{"compound": "CaTlTeI", "space_group": "R3m", "system": "neutral Ca vacancy, 28-atom cell", "method": "DD-RSH-CAM", "calculated widest gap near the Fermi level [eV]": 2.275}
{"compound": "Pb3SSe2", "space_group": "#15", "system": "neutral antisite Se on the Pb sublattice (SePb) (site 2 of 2), 36 atoms/cell", "method": "DD-r2SCANH", "calculated widest gap near the Fermi level [eV]": 0.788, "calculated gap between filled and empty levels [eV]": 0.788}
{"compound": "Na2ScCrO4", "space_group": "#10", "system": "neutral O-site vacancy (VO) (3-fold site), 32 atoms/cell", "method": "HSE", "calculated widest gap near the Fermi level [eV]": 1.656, "calculated gap between filled and empty levels [eV]": 1.656, "net spin moment of the cell [μB]": 12, "largest spin moment on one atom [μB]": 2.723}
{"compound": "InAl7PAs7", "space_group": "Cm", "method": "DFT-LDA", "calculated widest gap near the Fermi level [eV]": 1.282, "calculated gap between filled and empty levels [eV]": 1.282}